- trigonal MgCr9Te10 [No. 164]: r2SCAN meta-GGA maximum on-site magnetic moment 3.86 Bohr magnetons, magnetization 0.87 T, absolute spin polarisation at the Fermi level 100 %, lowest energy among non-FM spin configurations, referenced to FM 7 meV per magnetic atom
- tetragonal Ba2YCu3O6 [P4/mmm]: r²SCAN+U maximum on-site magnetic moment 0.59 Bohr magnetons, magnetization 0.00 T, lowest energy among non-FM spin configurations, referenced to FM -173 meV per magnetic atom; vs experimental value: ordered moment 0.64 μB (single crystal, for Cu, neutron diffraction)
- triclinic KTl3MnV2TeO12 [No. 1]: r²SCAN+rVV10 maximum on-site magnetic moment 2.52 Bohr magnetons, magnetization 0.00 T, lowest energy among non-FM spin configurations, referenced to FM -2 meV per magnetic atom
- orthorhombic AcSi [No. 63]: r2SCAN meta-GGA maximum on-site magnetic moment 0.14 Bohr magnetons, magnetization 0.00 T, absolute spin polarisation at the Fermi level 0.00 %, lowest energy among non-FM spin configurations, referenced to FM -35 meV per magnetic atom
- Zn11Ni9Al2O22(OH)2 [C2/m]: HSE06 hybrid DFT (remark: the magnetic order is undecided) maximum on-site magnetic moment 1.70 Bohr magnetons, magnetization 0.16 T, lowest energy among non-FM spin configurations, referenced to FM -4 meV per magnetic atom
- monoclinic Co2GeAs3 [No. 6]: r2SCAN meta-GGA (remark: the magnetic order is undecided) maximum on-site magnetic moment 0.65 Bohr magnetons, magnetization 0.00 T, absolute spin polarisation at the Fermi level 0.00 %, lowest energy among non-FM spin configurations, referenced to FM -2 meV per magnetic atom
- tetragonal Sr12Fe7WO28 [No. 99]: r²SCAN+U (remark: the magnetic order is undecided) maximum on-site magnetic moment 3.94 Bohr magnetons, magnetization 0.57 T, absolute spin polarisation at the Fermi level 100 %, lowest energy among non-FM spin configurations, referenced to FM 0.0 meV per magnetic atom
- triclinic Mg4NbV4P15O48 [No. 1]: r²SCAN+U (remark: the magnetic order is undecided) maximum on-site magnetic moment 2.26 Bohr magnetons, magnetization 0.16 T, lowest energy among non-FM spin configurations, referenced to FM 0.0 meV per magnetic atom
- monoclinic Pt2GaGeSe8 [No. 12]: r²SCAN+D4 (remark: the magnetic order is undecided) maximum on-site magnetic moment 0.26 Bohr magnetons, magnetization 0.03 T, absolute spin polarisation at the Fermi level 52 %, lowest energy among non-FM spin configurations, referenced to FM -1 meV per magnetic atom
- cubic Pd7Se [No. 225]: HSE06 hybrid DFT maximum on-site magnetic moment 0.40 Bohr magnetons, magnetization 0.24 T
- tetragonal HfMnBi [No. 129]: r2SCAN meta-GGA maximum on-site magnetic moment 3.44 Bohr magnetons, magnetization 0.00 T, absolute spin polarisation at the Fermi level 0.00 %, lowest energy among non-FM spin configurations, referenced to FM -54 meV per magnetic atom
- Ba3Sr3Cu6Mn4O8S6 [P1]: r²SCAN+U maximum on-site magnetic moment 3.93 Bohr magnetons, magnetization 0.00 T, absolute spin polarisation at the Fermi level 4 %, lowest energy among non-FM spin configurations, referenced to FM -25 meV per magnetic atom
- cubic Mg3NiO4 [No. 221]: r²SCAN+U maximum on-site magnetic moment 1.65 Bohr magnetons, magnetization 0.00 T, lowest energy among non-FM spin configurations, referenced to FM -138 meV per magnetic atom
- MnFeCo4AlSi [P4/mmm]: r2SCAN meta-GGA maximum on-site magnetic moment 3.07 Bohr magnetons, magnetization 1.31 T, absolute spin polarisation at the Fermi level 99 %, lowest energy among non-FM spin configurations, referenced to FM 108 meV per magnetic atom
- trigonal Ti2Fe3Sb [No. 164]: GGA-PBEsol maximum on-site magnetic moment 0.62 Bohr magnetons, magnetization 0.15 T, absolute spin polarisation at the Fermi level 100 %, lowest energy among non-FM spin configurations, referenced to FM 7 meV per magnetic atom
- triclinic Mg7MnInGa7Al8O32 [No. 1]: r2SCAN meta-GGA (remark: the magnetic order is undecided) maximum on-site magnetic moment 4.10 Bohr magnetons, magnetization 0.11 T, lowest energy among non-FM spin configurations, referenced to FM 0.0 meV per magnetic atom